Computed values

orthorhombic CrPd2Ni3P3 in #38 by DFT (PBEsol) → bulk modulus 209 GPa
tetragonal Nb2In in #139 by SevenNet-0 (machine-learned potential) → volume 19.8 Å³/atom
FeSi in Pm-3m, +2% biaxial strain in the (111) plane, other dimensions held by rev-vdW-DF2 (remark: doubtful) → mean Fermi velocity 1.745 10⁵ m/s
cubic BaSrMgMoO6 in #216 by DFT (PBEsol) → static dielectric constant 32.6
Ti2RhPt in P4/mmm by r2SCAN meta-GGA → volume 15.0 Å³/atom
tetragonal GeSi7 in #115, -3% axial strain in the [001] direction by TASK → theoretical band gap 0.48 eV
Zn7STe6 in R-3m by SevenNet-0 (machine-learned potential) (remark: without LO-TO splitting) → highest zone-center phonon 169 cm-1
monoclinic Ag2Al2SeS3 in #5 by optB88-vdW → volume 22.5 Å³/atom
SiC in I212121 by DFT (PBEsol) → formation energy 0.55 eV/atom [experiment: SiC (β, F-43m): formation enthalpy = -65.27 kJ/mol (298.15 K)]
triclinic Na2CdZn3AlGaO8 in #1 by r2SCAN meta-GGA → electron effective mass 0.29 m_e
Mn2CoPt9 in P-3m1 by r2SCAN meta-GGA (remark: not the ground state) → density of states within about 0.4 eV of the Fermi level 0.757 states/eV per atom, spin polarisation near the Fermi level -4.35 %, shear modulus (Hill average) 86.75 GPa, Young's modulus (Hill average) 231.4 GPa, elastic constant C11 374.2 GPa, elastic constant C12 169.8 GPa
rhombohedral La4Ti3O12 in #148, +1.2% equibiaxial strain in (11-20) by r2SCAN+rVV10+SOC → energy relative to the unstrained cell 3.270 meV/atom, mean in-plane stress, positive in tension 3.503 GPa